Computed values

formula; symmetry; case; functional; remark; result; experimental value
CdTe; P6₃/mmc; constrained to the MnTe lattice; RPBE; -; computed energy band gap 0.0 eV; unstrained CdTe (cubic, F-43m): band gap 1.44 eV (direct)
BaTmMn₂O₆; Pmn2₁; -; PBE+U; 4f levels left out; computed k-mesh bandgap (can be wider than the actual bandgap, values under 0.1 eV given as 0) 0.00 eV; -
TaNb3V2C3; Cm; +6.75% shear strain between [001] and [010]; MACE-MPA-0 (machine-learned potential); -; "E(ε) − E(0) 10.72 meV atom⁻¹; shear stress component 3.886 GPa"; -
MgZn4O5; R3m; -; PBE; -; effective mass of electrons 0.17 m0; -
B2NP; P3m1; -; PBEsol; -; minimum optical phonon frequency ω_min at the Γ point (imaginary modes negative) 265.4 cm^-1; -
Pb2BiNbO6; Pmm2; -; rVV10; doubtful; harmonic mean of the directional hole effective masses 1.489 m0; -
MgCdZn2Se4; P3m1; -; PBEsol; -; effective mass of electrons 0.10 m0; -
Co2PF; R3m; -; rev-vdW-DF2; -; largest local spin magnetic moment μ_spin 1.801 μB; -